Relaxed structures from a DFT study of one Pb atom on free-standing monolayer 1H-TaS2 with O in place of one S of the upper face

They can include metastable forms and reference structures, such as a clean host or a free molecule. Learned potentials proposed many of the starting structures, and made any amorphous part.

A slab (OPbS31Ta16), relaxed in rev-vdW-DF2:
49
Lattice="13.3021 0 0 -6.6511 11.52 0 0 0 17" pbc="T T F"
S 0.001 0.009 6.113
S 3.328 0.038 6.291
S 6.654 0.029 6.322
S 9.954 0.034 6.298
S 1.679 2.878 6.29
S 8.306 2.876 6.347
S 11.615 2.887 6.326
S 6.635 5.748 6.335
S -0.011 5.773 6.305
S 3.343 5.757 6.319
S 9.97 5.758 6.314
S -1.656 8.633 6.29
S 1.649 8.642 6.325
S 4.981 8.607 6.28
S 8.318 8.612 6.318
S 4.984 2.885 6.385
Ta 6.624 9.666 7.726
Ta 1.597 0.924 7.784
Ta 11.705 0.895 7.796
Ta -3.283 9.637 7.835
Ta 3.352 9.629 7.834
Ta 4.988 0.921 7.909
Ta 8.31 0.961 7.907
Ta 0.028 3.845 7.854
Ta 3.283 3.859 7.905
Ta 6.683 3.855 7.933
Ta 9.949 3.865 7.902
Ta -1.676 6.729 7.875
Ta 1.675 6.692 7.875
Ta 4.995 6.715 7.888
Ta 8.309 6.669 7.885
Ta -0.031 9.634 7.87
O -6.645 11.511 8.887
S 3.231 0.008 9.425
S 10.045 0.01 9.425
S 1.622 2.801 9.423
S 11.665 2.814 9.392
S -0.012 5.758 9.435
S -5 8.714 9.387
S -1.675 8.651 9.435
S 1.668 8.661 9.4
S 4.998 8.707 9.43
S 6.655 0 9.478
S 4.966 2.874 9.452
S 8.329 2.864 9.486
S -3.321 5.776 9.47
S 3.329 5.776 9.468
S 6.637 5.778 9.478
Pb 6.687 10.358 10.886

A slab (OPbS31Ta16), relaxed in rev-vdW-DF2:
49
Lattice="13.3021 0 0 -6.6511 11.52 0 0 0 17" pbc="T T F"
S 6.64 11.503 6.12
S 3.343 -0.001 6.289
S 1.688 2.858 6.311
S 4.986 2.862 6.339
S 11.624 2.874 6.268
S 0.018 5.746 6.296
S 3.339 5.728 6.33
S 9.957 5.735 6.34
S -1.657 8.621 6.327
S 1.662 8.605 6.283
S 5.006 8.603 6.309
S 8.305 8.598 6.275
S -0.008 11.514 6.336
S 3.308 11.503 6.283
S 8.298 2.874 6.364
S 6.651 5.739 6.354
Ta 11.676 0.93 7.728
Ta 1.604 0.887 7.788
Ta -0.004 3.812 7.84
Ta -3.364 9.592 7.841
Ta 3.321 9.561 7.842
Ta 6.678 9.65 7.785
Ta 8.34 0.931 7.889
Ta 4.978 0.952 7.896
Ta 3.335 3.822 7.907
Ta 6.615 3.828 7.928
Ta 10.009 3.793 7.891
Ta -1.637 6.661 7.873
Ta 1.683 6.705 7.874
Ta 4.979 6.701 7.907
Ta 8.306 6.727 7.898
Ta 0.058 9.573 7.874
O 6.625 11.511 8.87
S -1.6 2.823 9.441
S 1.623 2.787 9.41
S 0.021 5.723 9.434
S 9.971 5.742 9.444
S -1.678 8.633 9.402
S 1.683 8.613 9.449
S 5.034 8.698 9.412
S 8.272 8.684 9.424
S -3.396 11.507 9.411
S -0.006 11.5 9.446
S 3.393 11.464 9.424
S 4.967 2.847 9.488
S 8.317 2.861 9.451
S 3.317 5.741 9.47
S 6.653 5.762 9.474
Pb 12.315 0.536 10.88

A slab (OPbS31Ta16), relaxed in rev-vdW-DF2:
49
Lattice="13.3021 0 0 -6.6511 11.52 0 0 0 17" pbc="T T F"
S 6.658 11.484 6.114
S 1.701 2.873 6.28
S 5.005 2.869 6.336
S 8.327 2.858 6.348
S 11.613 2.851 6.3
S 0.006 5.741 6.325
S 3.351 5.716 6.32
S 9.967 5.713 6.322
S -1.639 8.606 6.29
S 1.66 8.613 6.306
S 5.011 8.596 6.289
S 8.297 8.588 6.291
S -3.286 11.5 6.317
S 0.012 11.497 6.315
S 3.322 11.507 6.326
S 6.659 5.73 6.385
Ta 1.607 0.919 7.726
Ta 11.743 0.903 7.797
Ta 0.004 3.772 7.834
Ta -3.323 9.515 7.836
Ta 6.662 9.643 7.783
Ta 8.294 0.94 7.903
Ta 5.042 0.959 7.885
Ta 3.346 3.806 7.888
Ta 6.669 3.776 7.934
Ta 9.987 3.814 7.908
Ta -1.692 6.699 7.87
Ta 1.706 6.691 7.875
Ta 4.966 6.717 7.905
Ta 8.36 6.708 7.91
Ta 3.351 9.543 7.854
Ta -0.001 9.577 7.875
O -6.626 11.489 8.887
S 1.622 2.807 9.431
S 11.679 2.785 9.424
S -0.001 5.714 9.402
S -1.665 8.614 9.436
S 1.673 8.621 9.434
S 5.05 8.684 9.423
S 8.274 8.688 9.425
S -3.382 11.462 9.388
S 3.409 11.5 9.393
S 8.348 2.844 9.486
S 4.981 2.852 9.478
S 3.328 5.719 9.469
S 9.993 5.726 9.478
S 6.659 5.752 9.454
S 0.002 11.478 9.47
Pb 1.04 0.517 10.886

A slab (OPbS31Ta16), relaxed in rev-vdW-DF2:
49
Lattice="13.3021 0 0 -6.6511 11.52 0 0 0 17" pbc="T T F"
Pb 1.79 1.058 5.949
S 6.594 11.49 7.61
S 11.607 2.882 7.82
S 1.66 8.629 7.847
S 8.295 8.609 7.825
S 3.367 0.003 7.872
S 6.647 0.012 7.889
S 9.979 0.016 7.859
S 1.68 2.915 7.895
S 4.997 2.886 7.878
S 8.311 2.888 7.928
S 0.008 5.768 7.865
S 3.328 5.764 7.881
S 6.657 5.761 7.899
S 9.953 5.761 7.879
S -1.66 8.638 7.894
S 4.996 8.631 7.886
Ta 1.557 0.886 9.392
Ta 11.697 0.966 9.369
Ta -0.074 3.842 9.419
Ta 10.038 3.845 9.45
Ta -1.663 6.676 9.439
Ta 1.666 6.735 9.443
Ta 8.317 6.747 9.446
Ta -3.379 9.574 9.413
Ta 0.051 9.597 9.442
Ta 3.298 9.608 9.424
Ta 6.693 9.662 9.378
Ta 8.33 0.922 9.462
Ta 5.023 0.994 9.467
Ta 6.618 3.844 9.472
Ta 3.39 3.873 9.469
Ta 4.98 6.7 9.462
O 6.614 11.514 10.329
S 3.263 0.014 10.937
S 1.638 2.829 10.919
S 10.064 0.007 10.979
S 11.662 2.81 10.999
S 8.33 2.881 10.994
S 0.009 5.748 10.998
S 3.312 5.775 11.032
S 6.662 5.783 11.02
S 9.963 5.77 11.011
S 1.674 8.637 11.023
S -1.68 8.653 10.965
S 5.029 8.703 10.959
S 8.266 8.69 10.995
S -0.006 11.515 11.021
S 4.977 2.872 11.051

A slab (OPbS31Ta16), relaxed in rev-vdW-DF2:
49
Lattice="13.3021 0 0 -6.6511 11.52 0 0 0 17" pbc="T T F"
Pb -4.756 10.446 5.948
S -0.001 0.002 7.622
S 3.321 0.043 7.919
S 6.655 0.009 7.862
S 9.959 0.027 7.881
S 1.679 2.874 7.877
S 4.982 2.891 7.917
S 8.311 2.883 7.886
S 11.601 2.885 7.866
S 9.968 5.746 7.86
S -0.011 5.77 7.892
S 3.329 5.753 7.881
S 6.641 5.758 7.93
S -1.671 8.648 7.868
S 1.643 8.647 7.879
S 5.001 8.633 7.876
S 8.274 8.619 7.898
Ta 1.537 0.946 9.424
Ta 11.69 0.944 9.391
Ta -0.012 3.811 9.422
Ta -1.707 6.723 9.443
Ta 1.689 6.721 9.445
Ta -0.012 9.629 9.446
Ta 3.331 9.604 9.426
Ta 6.613 9.706 9.416
Ta 5.072 0.973 9.477
Ta 8.273 0.97 9.455
Ta 6.679 3.808 9.483
Ta 3.317 3.854 9.473
Ta 9.956 3.862 9.452
Ta 4.959 6.727 9.472
Ta 8.356 6.663 9.474
Ta -3.31 9.576 9.462
O 13.269 0.007 10.363
S 3.265 0.032 10.942
S 10.025 0.022 10.969
S 1.632 2.838 11
S 11.638 2.829 10.98
S 4.969 2.886 11.035
S 8.334 2.871 11.039
S -3.312 5.752 11.049
S -0.012 5.754 10.978
S 3.306 5.766 11.043
S 6.64 5.773 11.02
S -1.664 8.643 11.014
S 1.656 8.653 10.995
S 5.013 8.694 10.998
S 8.25 8.677 10.952
S 0.011 11.507 11.052

A slab (OPbS31Ta16), relaxed in rev-vdW-DF2:
49
Lattice="13.3021 0 0 -6.6511 11.52 0 0 0 17" pbc="T T F"
Pb -3.347 9.612 5.997
S 13.289 0.008 7.599
S 6.659 0.022 7.802
S 9.967 0.028 7.823
S 3.324 0.078 7.83
S 1.676 2.873 7.828
S 11.611 2.874 7.823
S 9.962 5.741 7.802
S 0 5.76 7.838
S 3.34 5.751 7.825
S -1.615 8.612 7.825
S 1.662 8.641 7.838
S 5 8.631 7.827
S 8.245 8.602 7.829
S 4.986 2.886 7.876
S 8.314 2.88 7.858
S 6.645 5.759 7.877
Ta 11.724 0.911 9.334
Ta 1.521 0.913 9.351
Ta 5.051 0.948 9.423
Ta 8.291 0.94 9.405
Ta -0.003 3.814 9.378
Ta 6.671 3.828 9.442
Ta 3.306 3.861 9.422
Ta 9.984 3.869 9.405
Ta -1.7 6.667 9.395
Ta 1.696 6.701 9.396
Ta 4.96 6.727 9.422
Ta 8.356 6.672 9.422
Ta -3.337 9.606 9.378
Ta 3.347 9.615 9.378
Ta 0.027 9.658 9.396
Ta 6.621 9.746 9.35
O 13.291 0.006 10.374
S 3.26 0.02 10.892
S 10.034 0.02 10.926
S 1.639 2.819 10.943
S 11.651 2.82 10.926
S -0.002 5.753 10.937
S -1.669 8.643 10.901
S 1.668 8.646 10.937
S 5.029 8.691 10.943
S 8.264 8.687 10.892
S 4.967 2.873 10.979
S 8.336 2.867 10.976
S -3.319 5.757 11.002
S 3.322 5.761 11
S 6.646 5.781 10.979
S 0.005 11.515 11.002

A slab (OPbS31Ta16), relaxed in rev-vdW-DF2:
49
Lattice="13.3021 0 0 -6.6511 11.52 0 0 0 17" pbc="T T F"
S 2.812 2.108 4.915
Ta 3.099 1.88 7.053
S -3.193 11.234 7.737
S -1.692 8.482 8.039
S 4.886 8.571 8.045
S 0.001 11.456 8.001
S 8.26 2.822 8.114
S 4.938 2.88 8.092
S -0.09 5.653 8.146
S 3.203 5.667 8.085
S 6.559 5.709 8.076
S 9.879 5.671 8.083
S 1.569 8.533 8.072
S 8.174 8.595 8.058
S 3.278 11.458 8.067
S 11.575 2.806 8.208
S 1.461 2.65 8.475
Ta -3.343 9.493 9.543
Ta 4.999 0.809 9.56
Ta 8.219 0.901 9.646
Ta 4.87 6.621 9.634
Ta 8.231 6.589 9.646
Ta 6.489 9.441 9.608
Ta 3.213 9.522 9.632
Ta -0.076 9.562 9.595
Ta 11.416 0.898 9.682
Ta 6.601 3.821 9.664
Ta 9.84 3.832 9.716
Ta 3.231 3.852 9.739
Ta -1.796 6.62 9.666
Ta 1.599 6.659 9.68
Ta -0.155 3.899 9.844
O 6.411 11.38 9.793
S -3.422 11.448 10.982
S 8.206 8.657 11.145
S 4.878 2.745 11.173
S 8.201 2.792 11.239
S 6.541 5.712 11.225
S -1.761 8.598 11.167
S 1.547 8.592 11.202
S 4.914 8.589 11.204
S 3.234 11.431 11.244
S -0.094 11.452 11.191
S 11.539 2.734 11.324
S 3.264 5.746 11.272
S 9.858 5.73 11.275
S -0.123 5.822 11.306
S 1.563 3.168 11.537
Pb 0.96 0.716 12.085

A slab (OPbS31Ta16), relaxed in rev-vdW-DF2:
49
Lattice="13.3021 0 0 -6.6511 11.52 0 0 0 17" pbc="T T F"
S -6.647 11.517 6.116
S 3.331 0.018 6.319
S 6.652 0.01 6.32
S 9.941 0.01 6.305
S 1.691 2.879 6.286
S 8.301 2.889 6.326
S 11.612 2.907 6.299
S 3.345 5.748 6.332
S -0.003 5.773 6.315
S 9.968 5.752 6.321
S -1.652 8.636 6.296
S 1.649 8.638 6.309
S 5.005 8.618 6.286
S 8.301 8.628 6.314
S 4.982 2.889 6.374
S 6.642 5.761 6.38
Ta 11.697 0.931 7.725
Ta 1.587 0.942 7.79
Ta 0.035 3.826 7.838
Ta 3.352 9.568 7.838
Ta 6.633 9.674 7.789
Ta 5.016 0.944 7.906
Ta 8.292 0.992 7.889
Ta 3.292 3.841 7.911
Ta 6.683 3.816 7.937
Ta 9.943 3.84 7.889
Ta -1.682 6.729 7.878
Ta 1.688 6.713 7.875
Ta 8.347 6.715 7.907
Ta 4.966 6.752 7.911
Ta -3.301 9.581 7.86
Ta -0.01 9.611 7.879
O 13.292 0.005 8.881
S 3.238 0.01 9.401
S -1.609 2.836 9.41
S 1.622 2.811 9.438
S 0.003 5.745 9.418
S 1.676 8.647 9.425
S 5.029 8.713 9.438
S 8.261 8.713 9.405
S 3.392 11.496 9.405
S 4.962 2.878 9.467
S 8.33 2.873 9.493
S -3.312 5.752 9.472
S 3.321 5.761 9.474
S 6.641 5.783 9.462
S -1.664 8.643 9.452
S 0.012 11.512 9.473
Pb 12.293 0.578 10.884

A slab (OPbS31Ta16), relaxed in rev-vdW-DF2:
49
Lattice="13.3021 0 0 -6.6511 11.52 0 0 0 17" pbc="T T F"
Pb 11.499 1.036 5.953
S -6.593 11.486 7.613
S 1.693 2.883 7.832
S 5.001 8.613 7.831
S 3.33 0.021 7.875
S 6.645 0.008 7.876
S 9.934 0.001 7.887
S -1.685 2.917 7.882
S 4.979 2.892 7.91
S 8.303 2.887 7.882
S -0.005 5.77 7.88
S 3.333 5.754 7.869
S 6.637 5.761 7.915
S 9.966 5.759 7.877
S -1.658 8.639 7.852
S 1.651 8.641 7.874
S 8.297 8.627 7.869
Ta 11.754 0.897 9.393
Ta 1.592 0.957 9.375
Ta 0.054 3.825 9.418
Ta 3.29 3.854 9.448
Ta -1.681 6.737 9.439
Ta 1.689 6.712 9.438
Ta 4.954 6.748 9.449
Ta -3.315 9.589 9.42
Ta -0.018 9.605 9.439
Ta 3.362 9.552 9.419
Ta 6.621 9.659 9.372
Ta 5.009 0.954 9.459
Ta 8.259 0.993 9.469
Ta 6.672 3.823 9.472
Ta 9.924 3.867 9.468
Ta 8.332 6.714 9.459
O -6.634 11.508 10.337
S 10.031 0.014 10.927
S 11.654 2.826 10.931
S 3.247 0.011 10.963
S 1.639 2.817 10.993
S 4.959 2.884 11.009
S 8.322 2.877 11.047
S -0.009 5.75 10.98
S -3.32 5.771 11.03
S 3.318 5.762 11.022
S 6.635 5.783 11.004
S -1.674 8.648 11.01
S 1.666 8.654 10.986
S 5.032 8.695 10.993
S 8.264 8.704 10.966
S -0.009 11.508 11.032

A slab (OPbS31Ta16), relaxed in rev-vdW-DF2:
49
Lattice="13.3021 0 0 -6.6511 11.52 0 0 0 17" pbc="T T F"
S 0.146 1.989 5.159
Ta 0.037 1.942 7.335
Pb 3.268 0.748 7.525
S 1.86 3.178 8.134
S 6.708 11.3 8.066
S 0.051 5.77 8.531
S 8.373 2.771 8.614
S 11.611 2.882 8.572
S -3.265 5.708 8.584
S 3.454 5.743 8.595
S 6.74 5.664 8.643
S -1.599 8.598 8.61
S 1.73 8.577 8.607
S 0.031 11.427 8.626
S 3.401 11.445 8.605
S 5.037 2.768 8.654
S -4.904 8.547 8.683
S 5.082 8.547 8.661
Ta 11.786 0.781 10.136
Ta 0.168 3.839 10.058
Ta 1.722 6.638 10.135
S 3.017 0.11 10.217
Ta 8.394 0.868 10.191
Ta 3.36 3.839 10.163
Ta 6.801 3.762 10.221
Ta 9.962 3.83 10.169
Ta 8.414 6.541 10.228
Ta -1.603 6.629 10.166
Ta 5.096 6.595 10.217
Ta 0.074 9.528 10.214
Ta 3.358 9.513 10.179
Ta 5.266 0.907 10.316
Ta -3.179 9.29 10.27
Ta 6.72 9.455 10.251
O 6.493 11.23 10.959
S 1.69 2.651 11.426
S -1.535 2.736 11.572
S 0.065 5.637 11.684
S 3.371 5.659 11.744
S 1.755 8.524 11.747
S 3.468 11.462 11.717
S 5.015 2.814 11.764
S 8.432 2.761 11.773
S 6.735 5.648 11.799
S -3.2 5.653 11.791
S -1.549 8.516 11.828
S 5.054 8.549 11.768
S 8.362 8.538 11.815
S 0.135 11.411 11.841

A slab (OPbS31Ta16), relaxed in rev-vdW-DF2:
49
Lattice="13.3021 0 0 -6.6511 11.52 0 0 0 17" pbc="T T F"
S 2.529 1.349 5.269
Pb -5.69 11.21 6.68
Ta 3.173 1.827 7.43
S -3.128 11.193 8.175
S 1.474 2.992 8.349
S 5.011 2.894 8.423
S 8.28 2.819 8.526
S -0.102 5.724 8.532
S 9.897 5.706 8.522
S 3.271 5.755 8.461
S 6.572 5.764 8.507
S -1.708 8.539 8.514
S 1.591 8.598 8.531
S 0.011 11.488 8.458
S 11.583 2.784 8.632
S 4.943 8.654 8.553
S 8.196 8.679 8.584
S 3.33 11.491 8.567
Ta 4.945 0.823 10.003
Ta 3.194 3.844 10.021
Ta 8.25 0.913 10.104
Ta 9.816 3.841 10.14
Ta 6.643 3.852 10.067
Ta 8.236 6.585 10.107
Ta -1.767 6.658 10.097
Ta 1.629 6.658 10.066
Ta 4.888 6.67 10.087
Ta -3.329 9.579 10.113
Ta -0.074 9.616 10.055
Ta 3.234 9.556 10.12
O 6.414 11.394 10.147
Ta 11.47 0.947 10.214
Ta -0.048 3.84 10.171
Ta 6.518 9.485 10.19
S 3.088 0.034 11.352
S 1.55 2.756 11.498
S 4.86 2.795 11.5
S 3.251 5.679 11.638
S -1.716 8.605 11.642
S 1.544 8.581 11.629
S -0.101 11.511 11.635
S 8.2 2.818 11.683
S 11.551 2.85 11.723
S 6.535 5.714 11.666
S 9.894 5.735 11.702
S -0.074 5.762 11.666
S 4.893 8.584 11.711
S 8.242 8.605 11.653
S 3.238 11.463 11.731

A slab (OPbS31Ta16), relaxed in rev-vdW-DF2:
49
Lattice="13.3021 0 0 -6.6511 11.52 0 0 0 17" pbc="T T F"
Pb -0.056 2.167 5.947
S 6.619 11.503 7.618
S 9.942 0 7.882
S 1.671 2.832 7.899
S 11.572 2.834 7.923
S 4.964 2.856 7.931
S 8.281 2.852 7.916
S -0.036 5.73 7.871
S 3.31 5.74 7.857
S 6.616 5.737 7.889
S 9.935 5.742 7.856
S -1.687 8.603 7.872
S 1.626 8.608 7.888
S 4.969 8.589 7.857
S 8.271 8.592 7.871
S -3.354 11.515 7.878
S -0.026 11.508 7.876
Ta 1.559 0.848 9.415
Ta 11.696 0.833 9.429
Ta -1.719 6.677 9.443
Ta 1.658 6.659 9.441
Ta 4.943 6.679 9.448
Ta 8.298 6.661 9.449
Ta -3.357 9.572 9.422
Ta -0.042 9.599 9.442
Ta 3.327 9.577 9.42
Ta 6.612 9.621 9.379
Ta 4.979 0.91 9.47
Ta 8.269 0.925 9.473
Ta -0.013 3.836 9.463
Ta 6.643 3.85 9.484
Ta 3.32 3.882 9.473
Ta 9.891 3.893 9.478
O 6.629 11.464 10.362
S 11.602 2.796 10.939
S 1.632 2.788 10.953
S 4.95 2.848 11.017
S 8.29 2.843 11.037
S -0.037 5.744 11.006
S 3.294 5.76 11.047
S 6.613 5.767 11.03
S -1.7 8.613 10.994
S 1.64 8.617 10.977
S 5.001 8.653 10.977
S 8.239 8.657 10.964
S -3.413 11.497 10.991
S -0.028 11.482 11.046
S 3.342 11.499 10.997
S 9.946 5.764 11.053
